r²SCAN+U run on PbCrAsO6 (P312) finished: me* (DOS) = 9.9 mₑ, Nc at 300 K = 7.9e+20 per cm³, spacing of the two lowest conduction bands in the spin channel of the CBM = 0.00 eV, effective mass of a hole (m*h) = 0.71 mₑ, hole density-of-states effective mass = 0.73 mₑ, effective density of states in the valence band at 300 K = 1.6e+19 per cm³
DFT (r2SCAN) run on tetragonal Y3ScRu4 (P4/mmm, tetragonal) (remark: metallic, and in good metals electrons carry most of the heat) finished: bulk-to-shear modulus ratio = 2.48, longitudinal sound velocity = 4.91 km s⁻¹, shear-wave speed cs = 2.51 km s⁻¹, vm = 2.82 km s⁻¹, Debye temperature = 316 K, minimum lattice thermal conductivity = 0.79 W/(m K)
DFT (r2SCAN) run on monoclinic Cs2Au2Tl (C2/c, monoclinic) finished: density of electronic states at εF = 0.35 per eV per atom
DFT (r2SCAN) run on hexagonal Ti4AlSnC2 (P-6m2, hexagonal) finished: L* (CIELAB colour) = 74, a* (CIELAB colour) = 0.00, b* (CIELAB color) = 4, chroma C* = 4